Simulation summary

Task: estimate the r2SCAN+rVV10 result for gallium oxybromide (space group No. 59).
Answer: mean atomic volume 17.5 Å³ per atom

Task: estimate the DFT (PBE) result for CsCl-type AlPt.
Answer: volumetric mass density 12.49 g/cc, energy relative to the most stable decomposition products 115 meV/atom, E_coh 5.41 eV per atom and N(E_F) 0.33 per eV per atom
Experiment gives AlPt (P213) a density of 12.8 g/cm³ (X-ray).

Task: estimate the DFT (PBE) result for the dimerized surface with H3C–Si–Si(O)–Cl units at an applied strain of −1%.
Answer: strain plus steric repulsion energy 1.06 eV per dimer and ionisation energy 4.87 eV

Q: What does DFT (r2SCAN) give for the (0001) surface of NaCuNb2S4 (space group R-3m)?
A: The ionization energy is 1.85 eV.

Task: estimate the DFT (r2SCAN) result for AuErIn (space group No. 189) (remark: 4f moments left out).
Answer: net magnetization 0.00 μ_B/atom

Q: What does DFT (r2SCAN) give for WReB4 (space group P-6m2)?
A: The net magnetization is 0.00 μ_B/atom.

Task: estimate the DFT (r2SCAN) result for the (110) surface plane of AsBaNi (space group No. 64) (spin-restricted).
Answer: specific surface energy 0.79 J/m^2

Task: estimate the DFT code (r2SCAN) result for a crystal of CuGaO2 with magnesium doping of 10^18 per cm³, thermally annealed at 600 °C following 910 °C growth at anion share 0.7 and copper share 1 under hydrogen at 10^0 bar (remark: hydrogen from H2 or its compound with the anion, whichever gives it the lower chemical potential).
Answer: log₁₀ of the hole density in cm⁻³ 19.69, log₁₀(compensating charge density/cm⁻³) 14.64 and supersaturation (μ − μ_sat) -1.17 eV

Task: estimate the DFT (r2SCAN) result for Au5CdNb (space group No. 8).
Answer: volumetric mass density 15.89 g/cc, E_coh 3.64 eV per atom and N(E_F) 0.40 per eV per atom

Task: estimate the hybrid DFT (HSE06) result for strontium gallium tantalate (space group No. 87).
Answer: theoretical E_g (direct) 5.69 eV

Q: What does VASP (HSE06 on PBE+U geometries) give for cadmium in Al10Ga26N36?
A: The log₁₀ of the hole capture constant c_p is -8.60 cm³/s, the luminescence photon energy is 2.69 eV and the electron radiative capture coefficient is 0.499 10⁻¹³ cm³/s.

Q: What does r2SCAN+U give for CuCr2O7 (space group C2/c)?
A: The formation energy per atom is -1.43 eV per atom.

Q: What does DFT (r2SCAN) give for BaBiF6Rb (space group No. 174)?
A: The mean atomic volume is 16.4 Å³ per atom.

Q: What does DFT (PBE) give for AlH2Rh2 (space group No. 139)?
A: The mean atomic volume is 9.5 Å³ per atom.

Q: What does DFT (r2SCAN) give for MgPdSn (space group No. 62)?
A: The theoretical bandgap is 0.00 eV.

Task: estimate the r2SCAN+rVV10 result for La2TiTeS4 (space group Pnma).
Answer: volumetric mass density 4.96 g/cc, energy relative to the most stable decomposition products 60 meV/atom and E_coh 5.52 eV per atom